First-principles data

- LiTiRhGe in F-43m, no. 216: PBEsol formation energy per atom -0.75 eV atom⁻¹